colusite-type Cu13TiSb3S16, recoil-free γ-ray resonance absorption by antimony-121; r²SCAN; Sb Mössbauer isomer shift with respect to InSb: -0.91 mm/s; Mössbauer quadrupole coupling of antimony: -0.01 mm/s; electric field gradient V_zz at Sb: 0.019 ×10²¹ V/m²; η of the EFG at Sb: 0.00
tetragonal In12GeBi3 (P4/mmm); r²SCAN (remark: metallic, and in good metals electrons carry most of the heat); K/μ: 8.05; longitudinal wave velocity: 2.50 km s⁻¹; transverse speed of sound: 0.82 km s⁻¹; mean sound velocity v_m: 0.93 km s⁻¹; θ_Debye: 92 K; lower limit of lattice thermal conductivity: 0.25 W/m-K
Cu2ZrSb2O4Se2 (I4/mmm); r²SCAN; Sb–O nearest-neighbor distance: 2.23 Å; Zr–O nearest-neighbor distance: 2.24 Å; Cu–Se nearest-neighbor distance: 2.49 Å
triclinic C12H34Cl2N4O2P2Pt (P-1); r²SCAN+rVV10; E_coh with spin-orbit coupling: 4.06 eV/atom
triclinic C4H12BN (P-1); HSE06; theoretical VBM–CBM gap: 6.85 eV
α-ScO(OH); r²SCAN; electric field gradient V_zz at Sc: 2.05 ×10²¹ V/m²; η of the EFG at Sc: 0.87; Sc quadrupolar coupling magnitude: 10.9 MHz; max. NQR freq. (Sc): 2.14 MHz; electric field gradient V_zz at H: 3.42 ×10²¹ V/m²; η of the EFG at H: 0.01
orthorhombic Ti3GeO (Cmcm); r²SCAN; mean Ti Bader volume: 11.3 Å3; mean Ge Bader volume: 22.2 Å3; mean O Bader volume: 10.3 Å3
monoclinic Y8Ni2S (C2/m); r²SCAN; 4d-projected electron count per Y site in the occupied bands: 2.1; occupied Y 4d band center relative to the Fermi level: -1.33 eV; 3d-projected electron count per Ni site in the occupied bands: 8.9; occupied Ni 3d band center relative to the Fermi level: -1.98 eV; 3p-projected electron count per S site in the occupied bands: 4.6; occupied S 3p band center relative to the Fermi level: -5.04 eV
cubic RhCuZn2 (Fm-3m); r²SCAN; R at λ = 450 nm: 44 %; R at λ = 550 nm: 59 %; R at λ = 633 nm: 63 %; R at λ = 650 nm: 64 %
monoclinic LaPuNI2Br (C2/m); r²SCAN+rVV10; maximum local spin magnetic moment μ_spin within a sphere: 4.18 μ_B
Y3BiP2 (P-3m1); r²SCAN+rVV10; average volume per atom: 25.2 Å³ per atom
rhombohedral K2InGaF6 (R-3); HSE06; theoretical minimum direct energy gap: 4.78 eV; bandgap calculated with spin–orbit coupling (SOC): 4.51 eV
Rh5PdAl6 (Immm); r²SCAN; ε″ (interband, 0.5 eV): 59; ε″ (interband, 0.75 eV): 29; ε″ (interband, 1 eV): 20; ε″ (interband, 1.25 eV): 17; ε″ (interband, 1.5 eV): 15; ε″ (interband, 2 eV): 11
monoclinic Rb2WF7 (C2/c); r²SCAN+U; mean Rb Bader volume: 26.6 Å3; mean W Bader volume: 9.1 Å3; mean F Bader volume: 15.3 Å3
CaIrGa3Al (Pmma), 193Ir Mössbauer spectrum; r²SCAN; iridium isomer shift referenced to metallic iridium: 0.34 mm/s
Ba2CaYTe4 (P2/m); r²SCAN+rVV10; mean Bader charge on barium atoms: 1.31 e; mean Bader charge on calcium atoms: 1.46 e; mean Bader charge on yttrium atoms: 1.79 e; mean Bader charge on tellurium atoms: -1.47 e
cubic CsFe(CN)3 (Fm-3m); r²SCAN shifted to the HSE06 gap; refractive index in the long-wavelength limit: 1.86; ε_inf: 3.45; n at 589 nm: 1.89; Abbe coefficient: 40; photon energy at which the direct absorption coefficient reaches 1 μm⁻¹: 5.51 eV; theoretical energy difference ΔE (absorption onset minus band gap): 0.42 eV
rhombohedral GaNb4Te8 (R3m); r²SCAN+rVV10; electric field gradient V_zz at Ga: -1.32 ×10²¹ V/m²; η of the EFG at Ga: 0.00; Ga quadrupolar coupling magnitude: 5.46 MHz; max. NQR freq. (Ga): 2.73 MHz
C11H11NO4 (P-1); r²SCAN with spin–orbit coupling; hole-band spin splitting: 0.00 meV; spin-splitting coefficient α_VB: 0.00 eV Å; conduction-band spin splitting: 0.00 meV; SOC-induced spin-splitting parameter α (conduction band): 0.00 eV Å
tetragonal Ni9GaAl2 (P4/mmm); r²SCAN; bulk modulus K: 203 GPa
BaMgRhGa2 (P4/mmm); r²SCAN; Mg quadrupolar coupling magnitude: 20.4 MHz; max. NQR freq. (Mg): 6.11 MHz; electric field gradient V_zz at Rh: 1.50 ×10²¹ V/m²; η of the EFG at Rh: 0.00; electric field gradient V_zz at Ga: -18.1 ×10²¹ V/m²; η of the EFG at Ga: 0.39
monoclinic KLiPuO3 (P21/m); r²SCAN+U; Pu spin moment magnitude (with SOC): 3.34 μ_B; net spin magnetic moment including spin–orbit interaction: 3.85 μB per formula unit
Ba(VO)2(PO4)2 (P21/c); r²SCAN+U; C46: -3.2 GPa
monoclinic Rb2Y2BiO6 (C2/m); r²SCAN; DOS effective mass m_d* of the conduction band: 1.3 m₀; N_c at 300 K: 3.8e+19 cm^-3; spacing of the two lowest conduction bands in the spin channel of the CBM: 3.63 eV; E_CBM(opposite spin) − E_CBM: 3.53 eV; effective hole mass: 5.7 m₀; valence band DOS mass: 10 m₀
orthorhombic Na3NO4 (Pbca); r²SCAN; r²SCAN bandgap excluding SOC: 4.69 eV
NaReH2Cl8 (P-1); r²SCAN+rVV10; shear modulus G: 5.6 GPa; elastic modulus: 14.7 GPa; Poisson's ratio: 0.30; mass per unit volume: 3.04 g cm⁻³; hydrostatic bulk modulus: 12.1 GPa; A_U: 2.8
monoclinic CeMnSe3 (P21/m); r²SCAN; on-site magnetic moment m_Ce: 0.67 μ_B; on-site magnetic moment m_Mn: 4.18 μ_B
orthorhombic LaCoSn2 (Cmcm); r²SCAN; orbital-resolved DOS at E_F for La 5d (eV⁻¹ per La atom): 0.34; orbital-resolved DOS at E_F for La 4f (eV⁻¹ per La atom): 0.063; orbital-resolved DOS at E_F for Co 3d (eV⁻¹ per Co atom): 0.73; orbital-resolved DOS at E_F for Sn 5s (eV⁻¹ per Sn atom): 0.026; orbital-resolved DOS at E_F for Sn 5p (eV⁻¹ per Sn atom): 0.18
rhombohedral LaNi4As2 (R-3m); r²SCAN; bulk modulus K: 140 GPa
tetragonal LuNi2B2C (I4/mmm); r²SCAN; 2p-projected electron count per B site in the occupied bands: 2.6; occupied B 2p band center relative to the Fermi level: -5.11 eV; 2p-projected electron count per C site in the occupied bands: 3.4; occupied C 2p band center relative to the Fermi level: -5.30 eV
IrTeSe2 (P1), 193Ir Mössbauer spectrum; r²SCAN; ⟨δ⟩ relative to Ir metal: -0.76 mm/s
Cr3MnB4 (Pmm2); r²SCAN; mean Bader charge on chromium atoms: 0.85 e; mean Bader charge on manganese atoms: 0.69 e; mean Bader charge on boron atoms: -0.81 e